First-principles data

In3Rh2 [#164]
functional: DFT-HSE06
remark: without LO-TO splitting
highest phonon wavenumber at q = 0 (without LO–TO splitting): 196 cm-1

ZrMgNa2S4 [#10]
functional: DFT-r2SCAN
remark: without LO-TO splitting
highest phonon wavenumber at q = 0 (without LO–TO splitting): 332 cm-1

ScAuS2 [#166]
functional: DFT-r2SCAN
remark: without LO-TO splitting
highest phonon wavenumber at q = 0 (without LO–TO splitting): 416 cm-1

NbTiSi [I4/mmm], on the lattice of ZrTiSi
functional: PET-OMat-S (machine-learned potential)
remark: without LO-TO splitting
highest phonon wavenumber at q = 0 (without LO–TO splitting): 328 cm-1